optB88-vdW//rev-vdW-DF2 gives W(110) with adsorbed CH2CHO (remark: the same calculation in rev-vdW-DF2 missed its lab check) a formation energy taking CH4(g), H2O(g) and H2(g) as reference states of 0.59 eV.
r2SCAN-D4//ωB97X-D3(BJ) predicts that Br⁺ fragment ion production via e⁻ + SnBrI2 → SnI2 + Br⁺ + 2e⁻ in the gas phase (remark: not checked against measurements) has a thermochemical threshold at 0 K of 13.60 eV.
PBEsol ΔSCF on HSE06 geometries predicts that a Si atom (bonded to 4 O at 1.62 to 1.63 Å; 1.8 Å from the defect's centre; 4.2 Å into the amorphous Si4O5N2 from the interface) at an N vacancy (charge -1; 3.0 Å into the amorphous Si4O5N2 from the interface) in a stack of Si(001)–Si4O5N2 interface (remark: atoms' shifts narrowly missed their lab check; one small model of the interface; atoms move off their sites; the frozen core made Si's shifts 12% too large in test molecules; includes this model's interface dipole) has a ΔE_B(Si 2p) referenced to the mean E_B inside the Si without the defect of 3.09 eV, an initial-state part of ΔE_B(Si 2p) w.r.t. the mean E_B of interior sites in the Si with the defect absent of 1.01 eV and a Si 2p BE shift due to core-hole screening, relative to the mean line inside the Si in the absence of the defect of 2.08 eV.
PBEsol on r2SCAN+rVV10 geometries predicts that bulk tetragonal (P42/nmc) Hf0.5Zr0.5O2 (remark: not checked against measurements) has an energy above the bulk monoclinic (P21/c) polymorph of 106.6 meV per cation.
ωB97M-V//r2SCAN+rVV10 gives Ta(OEt)5 adsorbed on hydroxylated α-Al2O3(0001), with 15.3 bridging OH per nm² (coverage 0.73 per nm², intact) (remark: not checked against measurements; counts from the monomer, though the vapour can be largely dimers) an adsorption energy (negative if bound) of -2.18 eV.
harmonic transition-state theory on optB88-vdW//rev-vdW-DF2 gives SiHCl(ads) → SiCl(ads) + H(ads) on HfSi(210) (Si termination, b < c < a setting) (remark: the same calculation in rev-vdW-DF2 missed its lab check on barriers) a log10 of the forward rate coefficient in s⁻¹ at 200 °C of 8.7, a log10 of the forward rate coefficient in s⁻¹ at 300 °C of 9.5, a log10 of the forward rate coefficient in s⁻¹ at 400 °C of 10.0 and a base-10 logarithm of the per-site reverse rate constant in s⁻¹ at 300 °C and unit coverages of 11.2.
r2SCAN+rVV10 gives the 180° domain wall on (21-30) in wurtzite Al0.833Ga0.167N (an IDB* with a kink every 2½ cells, whose step moves those kinks, one random arrangement of 216 sites) an average aluminum bond length within a domain of 1.890 angstrom, an average gallium bond length within a domain of 1.940 angstrom, an average bond length of Al at the domain wall of 1.884 angstrom and an average bond length of Ga at the domain wall of 1.934 angstrom.
optB88-vdW//rev-vdW-DF2 predicts that CH3CH(CH3)NC(CH3)(O)NCH(CH3)CH3(a) → CH3CH(CH3)NC(CH3)O(a) + CH3CH(CH3)N(a) on the copper (111) surface (remark: not checked against measurements) has a reaction energy relative to isolated adsorbed species, without coadsorbate interactions of -1.90 eV.
DD-PBE0 on HSE06 geometries gives a P vacancy defect in GaP (charge +2, spin 1/2, about C3v symmetry, nucleus: P with 4 Ga at 2.35 to 2.36 Å, 5.77 Å from the atom with the most spin, mean of 3 alike) (remark: this charge is never the stable one; the isotropic part lacks core polarization) a ³¹P isotropic hyperfine interaction a_iso of 7.74 MHz and an anisotropic part of the ³¹P hyperfine tensor, (A∥ − a_iso)/2 of 2.83 MHz.
ωB97M-V//ωB97X-D3(BJ) predicts that gaseous Mo(allyl)2 (name: bis(allyl)molybdenum) (remark: not checked against measurements; a ground state's spin is unsure) has a vertical IP of 6.70 eV, an adiabatic ionisation energy of 6.17 eV, an electron affinity at the fixed neutral geometry of 0.18 eV, an EA_ad of 0.84 eV and a first VDE of the corresponding monoanion of 1.23 eV.
ωB97M-V/SMD//B3LYP-D4 with no outer waters and a literature proton hydration energy predicts that the aqueous half-reaction [MoO2F2(H2O)2] + e⁻ ⇌ [MoOF2(OH)2]⁻ + H2O (remark: this method missed its lab check; the method's mean absolute error on like measurements is 0.49 V) has an E°_red (vs. SHE) of 0.35 V.
ωB97M-V//ωB97X-D3(BJ) gives gas-phase Br⁺ formation via e⁻ + IrBr → Ir + Br⁺ + 2e⁻ (remark: not checked against measurements; includes a large, rough spin-orbit shift) a thermochemical threshold at 0 K of 14.76 eV.
rev-vdW-DF2 gives *SiF2I → *SiF2 + *I on CoSi2(111) (Si-terminated) (remark: not checked against measurements) a reaction energy relative to isolated adsorbed species, without coadsorbate interactions of -0.27 eV.
PBEsol predicts that Pca21-phase Hf0.5Zr0.5O2 with germanium on 3.12% of its cation sites and charge-uncompensated vacancies on 3.12% of its O sites (0 GPa, one Zr16Hf15GeO62 quasirandom supercell, spatially uniform +P to −P switching, tetragonal pathway) (remark: not checked against measurements) has a ferroelectric switching energy barrier of 43.2 meV per formula unit, an energy of the polarization-reversed state with respect to the starting state, for a fixed dopant arrangement of 25.4 meV per formula unit and a ferroelectric polarization P_s along c, half of the total reversal 2P_s of 49.2 μC/cm².
r2SCAN+rVV10 predicts that the band of the Si-C stretch of CH3 bonded to Si (mixed with the rock of CH3 bonded to Si; 2 modes per cell) at the reacting site after the step O-H* + SiMe2(NMe2)2 → O-SiMe2(NMe2)* + HNMe2 on hydroxylated (-111) surface of monoclinic HfO2 with 2.3 terminal OH/nm² and 2.3 bridging OH/nm² (1.3 nm² supercell) (remark: such values missed their lab check in r2SCAN+rVV10; the product may have lower forms) has an intensity-weighted average harmonic wavenumber of 686 cm^-1 and a harmonic vibrational frequency upon H-to-D isotopic substitution of 582 cm^-1.
G₀W₀@r2SCAN + r2SCAN relaxation energies gives a P interstitial defect in ordered Sc0.125Al0.875N (Cm) (alloy with ordered site occupancies) (remark: a lower state may be missing; the guest may have taken a host atom's site; an unsure finite-size correction; the host's gap may be too narrow; not converged with the cell's size; not checked against measurements) a (3+/5+) defect level above the top of the valence band of 1.41 eV.